Computed values

- TiNbAlB6 (space group P-6m2): r²SCAN electrical resistivity due to phonon scattering at 300 K in the direction of highest conductivity, calculated with r²SCAN 12.20 μΩ cm, resistivity anisotropy ρ_max/ρ_min (r2SCAN) 2.07, electron-phonon resistivity at 77 K in the Ziman approximation 0.77 μΩ cm, phonon-limited temperature coefficient of resistivity α (r2SCAN, 300 K) 0.492 % per K, τ_Drude (300 K, r2SCAN) 19.2 fs, r2SCAN plasma frequency 4.15 eV
- ErMgHg2 (space group Fm-3m): r²SCAN electrical resistivity due to phonon scattering at 300 K in the direction of highest conductivity, calculated with r²SCAN 9.78 μΩ cm, resistivity anisotropy ρ_max/ρ_min (r2SCAN) 1.00, phonon-limited resistivity at 77 K from the Ziman formula (r2SCAN) 2.11 μΩ cm, phonon-limited temperature coefficient of resistivity α (r2SCAN, 300 K) 0.343 % per K, τ_Drude (300 K, r2SCAN) 13.2 fs, r2SCAN plasma frequency 6.15 eV
- KCo2As2 (space group I4/mmm): r²SCAN electrical resistivity due to phonon scattering at 300 K in the direction of highest conductivity, calculated with r²SCAN 16.61 μΩ cm, resistivity anisotropy ρ_max/ρ_min (r2SCAN) 7.20, phonon-limited resistivity at 77 K from the Ziman formula (r2SCAN) 3.54 μΩ cm, phonon-limited temperature coefficient of resistivity α (r2SCAN, 300 K) 0.366 % per K, Drude scattering time τ at 300 K 21.1 fs, r2SCAN plasma frequency 3.16 eV